First-principles data

Crystal; Space group; System; Theory; Remark; Result
LaAu₂Zn₂; I4/mmm; V_Au×, 25-atom cell; DFT-PBEsol; -; density of states N(E) averaged over approximately EF ± 0.4 eV 0.561 states/eV per atom
L12 TiRh₃; -; -; DFT-r2SCAN; -; density of states N(E) averaged over approximately EF ± 0.4 eV 0.836 states/eV per atom
Mo₃MnGa₂C₂; P3m1; -; BEEF-vdW; -; "density of states N(E) averaged over approximately EF ± 0.4 eV 0.551 states/eV per atom; spin polarization around the Fermi energy -16.14 %; maximum site-projected spin moment 2.139 Bohr magnetons"
Ti₂WGe₂; P4/mbm; Hᵢ×, 30-atom cell; DFT-r2SCAN; -; density of states N(E) averaged over approximately EF ± 0.4 eV 0.417 states/eV per atom
ScNiSi₃; Cmmm; Scᵢ×, 50-atom cell; GAM; -; density of states N(E) averaged over approximately EF ± 0.4 eV 0.235 states/eV per atom
Nb₃Ge₂; P4/mbm; Nb_Ge×, 30-atom cell; DFT-HSE06; -; density of states N(E) averaged over approximately EF ± 0.4 eV 0.425 states/eV per atom
Ti₅Ru₄Zn; P4/mmm; V_Ru× (site 2 of 2), 40-atom cell; HISS; -; density of states N(E) averaged over approximately EF ± 0.4 eV 0.284 states/eV per atom
MgHf₃N; Cmcm; As_N, 25% As; DFT-HSE06; -; density of states N(E) averaged over approximately EF ± 0.4 eV 0.401 states/eV per atom
Mo2C; P-31m; O substituting for C (site 2 of 2), 1 in 9; r²SCAN+SOC; -; density of states N(E) averaged over approximately EF ± 0.4 eV 0.624 states/eV per atom
NbAl5; C2/c; W substituting for Nb, 1 in 6; revTPSS; doubtful: the average over energy may be far from the value at the Fermi level itself, and can even change the other way; density of states N(E) averaged over approximately EF ± 0.4 eV 0.260 states/eV per atom
CoAgCu₃; I4mm; -; DFT-PBEsol; -; "density of states N(E) averaged over approximately EF ± 0.4 eV 0.676 states/eV per atom; spin polarization around the Fermi energy -57.47 %; maximum site-projected spin moment 1.608 Bohr magnetons"
CsYbS₂; P6₃/mmc; Br_S, 1 in 16; DFT-HSE06; -; density of states N(E) averaged over approximately EF ± 0.4 eV 0.579 states/eV per atom
ZrNi₂Si₂; I4/mmm; Ga_Si, 25% Ga; AM05; -; density of states N(E) averaged over approximately EF ± 0.4 eV 0.671 states/eV per atom
α-CV₂; -; -; r²SCAN+D3(BJ); -; density of states N(E) averaged over approximately EF ± 0.4 eV 0.574 states/eV per atom
MgZrNi; P-62m; -; DFT (LDA); -; density of states N(E) averaged over approximately EF ± 0.4 eV 0.899 states/eV per atom
Co₂Pt₃Ni; P3̄m1; -; PBEsol+SOC; -; "density of states N(E) averaged over approximately EF ± 0.4 eV 1.220 states/eV per atom; maximum site-projected spin moment 1.899 Bohr magnetons; maximum absolute local orbital moment 0.104 Bohr magnetons"